Calculated properties

Calculations on BaZn5P4 (space group R3m) with r²SCAN+rVV10 yield a heat of formation of -0.49 eV atom⁻¹.
With r²SCAN+rVV10, we obtain for InRbCs2Cl6 (space group #1) a heat of formation of -2.01 eV atom⁻¹.
Calculations on Hf4O5N2 (space group #8) with HSE06 yield a heat of formation of -2.92 eV atom⁻¹.
With r²SCAN+rVV10, we obtain for Na3RhTe6 (space group R-3c) a heat of formation of -0.55 eV atom⁻¹.
Calculations on lanthanum sulfoiodide (space group #14) with r²SCAN+rVV10 yield a heat of formation of -2.22 eV atom⁻¹.
With r²SCAN+rVV10, we obtain for CoLi2Br2Cl2 (space group #6) a heat of formation of -1.46 eV atom⁻¹.
Calculations on HgCuSI (space group #33) with r²SCAN+rVV10 yield a heat of formation of -0.27 eV atom⁻¹.
Calculations on MgP2O4F4 (space group #15) with r²SCAN+rVV10 yield a heat of formation of -2.83 eV atom⁻¹.
Calculations on LaGdPd6 (space group Fm-3m) with r2SCAN yield a heat of formation of -0.84 eV atom⁻¹.
With r²SCAN+U+rVV10, we obtain for manganese(I) bromide (space group #12) a heat of formation of -0.65 eV atom⁻¹.
With HSE06, we obtain for TaAcRa2O6 (space group #225) a heat of formation of -3.05 eV atom⁻¹.
Calculations on ScBiK2Te4 (space group #13) with HSE06 yield a heat of formation of -1.06 eV atom⁻¹.